Computed values

## Zn at the coincidence-site interface joining Mo(110) to TiN(001), 0.84 nm² of interface per solute atom, surface cell ratio 12:10, relative rotation 26.2°, residual TiN strain -1.9% / -4.1%
DFT (r2SCAN) results
remark: not checked against measurements; an idealized interface, with no sites tried inside the TiN; the fracture surfaces are metastable
free-surface segregation energy of a solute from a substitutional site in bulk Mo to the TiN fracture surface (negative if bound): 0.75 eV

## Ga at the Mo/β-Si3N4 coincidence phase boundary, (110) plane of Mo against (0001) plane of β-Si3N4, 1.05 nm² of interface per solute atom, surface cell ratio 15:2, relative rotation 19.5°, residual Si3N4 strain 3.6% / 1.5%
DFT (r2SCAN) results
remark: not checked against measurements; an idealized interface, with no sites tried inside the Si3N4; the fracture surfaces are metastable; may not be fully relaxed
free-surface segregation energy of a solute from a substitutional site in bulk Mo to the Mo fracture surface (negative if bound): -1.36 eV

## Ti at the coincidence interface of Mo(110) with Ti(0001), interfacial solute density of one atom per 1.05 nm², 15:14 surface cells in coincidence at 0.4°, titanium layer strained by 1.4% and -0.6%
DFT (r2SCAN) results
remark: not checked against measurements; an idealized interface, with no sites tried inside the Ti; the partner has distorted; a lower, rearranged form isn't counted; the host has moments that may be an artifact
free-surface segregation energy of a solute from a substitutional site in bulk Mo to the Mo fracture surface (negative if bound): -0.08 eV

## Rh at the Σ5 (210)[001] symmetric tilt grain boundary in bcc Mo, one solute atom per 0.89 nm²
DFT (r2SCAN) results
remark: not checked against measurements; the fracture surfaces are metastable
energy change on moving the solute from a substitutional site in bulk Mo to its most stable site on either fracture surface: -1.61 eV